{"compound": "wurtzite indium(III) antimonide", "space_group": "P63mc", "system": "-1.5% strain applied along the [1-100] axis", "method": "mBJ", "calculated minimum direct band gap [eV]": 0.260, "experiment": "unstrained InSb (sphalerite, F-43m): band gap = 0.18 eV (at Γ)"}
{"compound": "ZnGeTi2O6", "space_group": "R3", "method": "DFT (r2SCAN)", "calculated minimum direct band gap [eV]": 1.998}
{"compound": "Hg2BrI", "space_group": "I4mm", "system": "fixed Hg2ClI cell", "method": "HSE06@PBE", "calculated minimum direct band gap [eV]": 3.051}
{"compound": "In2GaAl3P6", "space_group": "Cm", "system": "-2% uniaxial strain along [010]", "method": "DFT-PBEsol", "calculated minimum direct band gap [eV]": 1.363}
{"compound": "BaPbSn2O6", "space_group": "Amm2", "system": "+3% biaxial strain in (001), no Poisson relaxation", "method": "HSE06@PBE", "calculated minimum direct band gap [eV]": 1.996}
{"compound": "WSSe", "system": "freestanding sheet", "method": "vdW-DF-C09", "calculated minimum direct band gap [eV]": 1.750}
{"compound": "cubic BTO", "system": "(001) biaxial strain, ε = +1%", "method": "DFT-PBEsol", "calculated minimum direct band gap [eV]": 1.797, "experiment": "unstrained BaTiO3 (Pm-3m): band gap = 3.41 eV (thermal gap from high-temperature equilibrium conductivity (above 600 C), conductivity minimum vs PO2)"}
{"compound": "InSbCl3I3", "space_group": "P3", "method": "PBEsol+D3(BJ)", "calculated minimum direct band gap [eV]": 1.967}
{"compound": "Ge3Si3N8", "space_group": "R3", "system": "(10-10) biaxial strain, ε = -0.8%", "method": "DFT-PBEsol", "calculated minimum direct band gap [eV]": 3.195}
{"compound": "Cd3InAlO6", "space_group": "R3m", "method": "DFT (r2SCAN)", "calculated minimum direct band gap [eV]": 0.491}
{"compound": "Al4P3Sb", "space_group": "Amm2", "method": "B3LYP", "calculated minimum direct band gap [eV]": 1.858}
{"compound": "ScAlGa2O6", "space_group": "Cm", "method": "DFT-PBEsol", "calculated minimum direct band gap [eV]": 3.094}